Simulation summary

* Ti3NbMn6Al2 [P3m1], (01-12) surface: r2SCAN meta-GGA E_surf 2.20 J m⁻²
* bismuth rhodium oxide (BiRh2O6) [Pnnm, No. 58], (110) surface plane: r2SCAN meta-GGA E_surf 0.94 J m⁻²